PW91 run on Ta2O5 (tantalum(V) oxide) (Cmmm), uniaxial strain ε = +3% along [100] finished: directional harmonic mean hole mass ⟨1/mh*⟩⁻¹ = 2.337 m_0
r²SCAN run on Bi2S3 (bismuth trisulfide), two-dimensional structure, biaxial in-plane strain ε = -1% (remark: doubtful) finished: directional harmonic mean hole mass ⟨1/mh*⟩⁻¹ = 0.619 m_0
PBEsol run on Na3V6N11 (P4bm) finished: directional harmonic mean hole mass ⟨1/mh*⟩⁻¹ = 1.663 m_0
r²SCAN run on PbSi4C5 (R3m) finished: directional harmonic mean hole mass ⟨1/mh*⟩⁻¹ = 0.599 m_0
LDA run on Pb2SnTiO6 (Pmm2) finished: directional harmonic mean hole mass ⟨1/mh*⟩⁻¹ = 0.534 m_0
GLLB-SC run on demicheleite-(Br) (bismuth sulfide bromide) finished: directional harmonic mean hole mass ⟨1/mh*⟩⁻¹ = 0.848 m_0
LDA run on PbGeSi4N8 (Pm) finished: directional harmonic mean hole mass ⟨1/mh*⟩⁻¹ = 1.603 m_0
LDA run on Cu2AlGaS4 (I-4), -1% biaxial strain in the (001) plane finished: directional harmonic mean hole mass ⟨1/mh*⟩⁻¹ = 0.453 m_0
PBEsol run on Mg3SeTe2 (P3m1) finished: directional harmonic mean hole mass ⟨1/mh*⟩⁻¹ = 0.548 m_0
GLLB-SC run on MgZnHf2O6 (R3) (remark: doubtful) finished: directional harmonic mean hole mass ⟨1/mh*⟩⁻¹ = 2.471 m_0
r2SCAN+rVV10 run on ordered W0.5Mo0.5S2 (R3m), uniaxial strain ε = +3% along [11-20] finished: directional harmonic mean hole mass ⟨1/mh*⟩⁻¹ = 0.579 m_0
PBEsol run on cubic strontium difluoride finished: directional harmonic mean hole mass ⟨1/mh*⟩⁻¹ = 2.101 m_0
revTPSS run on InAl5N6 (Cm), +2.4% biaxial strain in the (100) plane (remark: doubtful) finished: directional harmonic mean hole mass ⟨1/mh*⟩⁻¹ = 1.001 m_0
PBEsol run on SrBaHf2O6 (Fm-3m) (remark: doubtful) finished: directional harmonic mean hole mass ⟨1/mh*⟩⁻¹ = 1.205 m_0
LDA run on CuAu-ordered Ga0.5Al0.5As, (001) biaxial strain, ε = -0.5% finished: directional harmonic mean hole mass ⟨1/mh*⟩⁻¹ = 0.157 m_0, energy relative to the unstrained structure = 0.409 meV per atom, half-trace of the in-plane stress tensor (compression negative) = -0.594 GPa
PBE run on LaScSi2O7 (C2), (001) biaxial strain, ε = -1% (remark: doubtful) finished: directional harmonic mean hole mass ⟨1/mh*⟩⁻¹ = 2.117 m_0
PBEsol run on InGa2P3 (C2221) finished: directional harmonic mean hole mass ⟨1/mh*⟩⁻¹ = 0.184 m_0
PBE run on GaAlO3 (Cm), (001) biaxial strain, ε = -2% finished: directional harmonic mean hole mass ⟨1/mh*⟩⁻¹ = 3.056 m_0, energy relative to the unstrained structure = 9.199 meV per atom, half-trace of the in-plane stress tensor (compression negative) = -6.870 GPa
PBEsol run on Zn3InGaO6 (R3m), at 3 gigapascals finished: directional harmonic mean hole mass ⟨1/mh*⟩⁻¹ = 0.929 m_0
LDA run on Zn3S2Se (P3m1), (11-20) in-plane biaxial strain of +2.4%, no out-of-plane cell relaxation finished: directional harmonic mean hole mass ⟨1/mh*⟩⁻¹ = 0.274 m_0
GFN1-xTB (tight binding) run on W4SeS7 (Cm), -2.4% biaxial strain in the (100) plane (remark: doubtful) finished: directional harmonic mean hole mass ⟨1/mh*⟩⁻¹ = 1.040 m_0
GFN1-xTB (tight binding) run on ordered MoS0.5Se1.5 (P-6m2), (0001) biaxial strain, ε = -0.5% (remark: doubtful: it relaxed to a cell whose proportions differ from the given one's by over 8%) finished: directional harmonic mean hole mass ⟨1/mh*⟩⁻¹ = 1.516 m_0, energy relative to the unstrained structure = 0.438 meV per atom, half-trace of the in-plane stress tensor (compression negative) = -0.774 GPa
PBE run on TiO2 (titania) (C2221) (remark: doubtful) finished: directional harmonic mean hole mass ⟨1/mh*⟩⁻¹ = 1.452 m_0; vs experimental value: TiO2 (anatase, I41/amd): hole mass 0.8 m_e (298 K)
PBEsol run on InAl5P6 (P3m1) finished: directional harmonic mean hole mass ⟨1/mh*⟩⁻¹ = 0.378 m_0, GH = 43.02 GPa, Hill Young's modulus EH = 110.1 GPa, c11 = 148.7 GPa, c12 = 54.57 GPa